First-principles data

Within TPSS, MgZn4O5 (R-3m) is found to have an average electron effective mass of 0.22 m₀.
Rb2ThAu2S4 (C2/m) was studied in PBEsol (remark: doubtful: this method may have relaxed the cell to another structure than the given one), where its average electron effective mass equals 0.32 m₀.
RbKSeS (P3m1) was studied in HLE17, where its average electron effective mass equals 0.53 m₀.
InSiCN (P3m1) was studied in HSE06, where its average electron effective mass equals 0.25 m₀.
Within TASK, Pb3Zn2Te5 (I-4m2) is found to have an average electron effective mass of 1.44 m₀.
Within r2SCAN, HfZrN2O (I4mm) (remark: doubtful) is found to have an average electron effective mass of 0.36 m₀.
Within r2SCAN+D3(BJ), Ag2Au2TeSe (Cmm2) is found to have an average electron effective mass of 0.16 m₀.
Within HSE06, TlAlPAs (Cc) is found to have an average electron effective mass of 0.08 m₀.
Within PBEsol, Cu2Ga2SeSTe2 (C2) (remark: doubtful: the gap is so narrow that the bands may be inverted) is found to have an average electron effective mass of 0.04 m₀.
Ba4BiTe2I (I4/mmm) was studied in LDA, where its average electron effective mass equals 0.28 m₀.
Within r2SCAN, K2InI5 (C2) is found to have an average electron effective mass of 0.56 m₀.
Rb2TeBr4I2 (I4/m) was studied in HSE06, where its average electron effective mass equals 0.57 m₀.
Cs2Al2N2S (C2/m) was studied in r2SCAN, where its average electron effective mass equals 0.55 m₀.
Within PBEsol, Li2RbPSeS3 (Cm) is found to have an average electron effective mass of 0.61 m₀.
RbTaSI2Cl2 (C2) was studied in LDA (remark: doubtful), where its average electron effective mass equals 1.47 m₀.
Within rVV10, Y2Cl2I3Br (P1) (remark: doubtful) is found to have an average electron effective mass of 1.22 m₀.
Within PBEsol, Ba2MgS3 (P-3m1) is found to have an average electron effective mass of 0.43 m₀.
CuAgN2C2O2 (C2/m) was studied in LDA, where its average electron effective mass equals 0.66 m₀.
Within PBEsol, BeOsGe (I4mm) is found to have an average electron effective mass of 0.47 m₀.
Within HSE06, Mg4SbPN6 (Cm) is found to have an average electron effective mass of 0.33 m₀.
Na2SrSnS4 (I-42m) was studied in TASK, where its average electron effective mass equals 0.95 m₀.
Within LDA, SnZn4Se5 (Imm2) is found to have an average electron effective mass of 0.69 m₀.
Within r2SCAN, CdHgZn2Se4 (P3m1) is found to have an average electron effective mass of 0.07 m₀.
Within r2SCAN, SrZn2Cl5F (Cm) is found to have an average electron effective mass of 0.56 m₀.
Cd2GeS4 (I-4) was studied in HLE17, where its average electron effective mass equals 0.31 m₀.
Within r2SCAN+SOC, CdSn2I6 (C2/m) is found to have an average electron effective mass of 0.42 m₀.
Within r2SCAN, Li2PdH4 (I4/mmm) is found to have an average electron effective mass of 0.35 m₀.
GaAl4Sb5 (I-4m2) was studied in optB86b-vdW, where its average electron effective mass equals 0.08 m₀.
KAgF2 (P6_3/mmc) was studied in PBEsol, where its average electron effective mass equals 0.54 m₀.
Within MS2, CaCP2 (R-3m) is found to have an average electron effective mass of 0.71 m₀.
Within HISS, NaNb3O8 (C2/c) is found to have an average electron effective mass of 1.36 m₀.
Within HLE17, PbBi2HfO6 (R3) is found to have an average electron effective mass of 0.99 m₀.